DFT results

PBEsol gives TaCu6Al5 (Cmmm) (+1.6% biaxial strain in the (001) plane) a computed bandgap of 0.00 eV. PBEsol predicts that Nb2O5 (Pnma, No. 62) has a computed bandgap of 2.93 eV. In experiments on Nb2O5 (phase not stated), the band gap is 3.48 eV. DD-r²SCANH predicts that Cs2PdMgBr6 (I4/mmm, No. 139) has a computed bandgap of 2.65 eV. HSE06 predicts that Nb10V (C2/m, No. 12) has a computed bandgap of 0.00 eV. BEEF-vdW gives TaTi2Se6 (C2/m) a computed bandgap of 0.00 eV. HSE06 gives LuAlB2O6 (R-3, No. 148) (+2.4% biaxial strain in the (0001) plane, other dimensions held) a computed bandgap of 7.52 eV. PBEsol+DMFT predicts that Fe6Al2PN (C2/m, No. 12) has a computed bandgap of 0.00 eV. HSE06 predicts that TaNbPdSe6 (Cm, No. 8) has a computed bandgap of 0.00 eV. AM05 gives Pb3SrTa2Se9 (P-3m1, No. 164) a computed bandgap of 0.16 eV. rVV10 predicts that C6H5BrN2 (P-1) has a computed bandgap of 1.79 eV. r2SCAN gives YSH (P-6m2) a computed bandgap of 2.18 eV. SCAN predicts that C40 VSi2 (P6222) has a computed bandgap of 0.00 eV. As measured, it has a band gap of 0 eV (a metal, no gap). LDA gives Cu2HgZrS2Te2 (C2, No. 5) a computed bandgap of 0.23 eV. HSE12s predicts that Ba6Pt5O15 (R32) (on the lattice of Ba6Ni5O15) (remark: doubtful: a missing or small moment may come from starting with too little spin, or none) has a computed bandgap of 1.35 eV. HSE06 predicts that TiCrIr6 (P4/mmm) has a computed bandgap of 0.00 eV. HSE06+D3(BJ) predicts that Sb2O3 (P21/m) has a computed bandgap of 3.87 eV. Experiment gives Sb2O3 (senarmontite, Fd-3m) a band gap of 4.2 eV.